First-principles data

With r²SCAN+rVV10, we obtain for triclinic C20H26N10O14 (space group P-1, no. 2) a mean electron mass of 11.00 m_e. Calculations on monoclinic Ag1 Br1 Cl4 Pb2 (space group C2/m, no. 12) with r²SCAN+rVV10 yield a distance to the next valence band of 0.00 eV. With r²SCAN+rVV10, we obtain for Tl6I5Cl (space group C2/m) a calculated band gap of 2.2 eV. Calculations on orthorhombic Mg1 Mn1 O4 Sn1 (space group Imma, no. 74) with r²SCAN+U yield a distance to the next valence band of its spin of 0.05 eV. Calculations on orthorhombic La1 Si4 Y2 Zn4 (space group Immm, no. 71) with r²SCAN yield an interband ε2 (0.5 eV) of 18, an interband ε2 (0.75 eV) of 18, an interband ε2 (1 eV) of 24, an interband ε2 (1.25 eV) of 30, an interband ε2 (1.5 eV) of 28 and an interband ε2 (2 eV) of 18. With r²SCAN, we obtain for tetragonal La2 P4 Rh3 Ru1 (space group P-4m2, no. 115) a states at the Fermi level of 0.42 per eV per atom. With r²SCAN, we obtain for rhombohedral Ca3 Pd8 Pt1 (space group R-3m, no. 166) an electrons per atom (filled shells, Pd 4d) of 9.4, a band centre from the Fermi level (filled shells, Pd 4d) of -2.64 eV, an electrons per atom (filled shells, Pt 5d) of 9.2 and a band centre from the Fermi level (filled shells, Pt 5d) of -3.09 eV. Calculations on Al2Se2S (space group Imm2) with r²SCAN+rVV10 yield a bulk modulus of 36 GPa.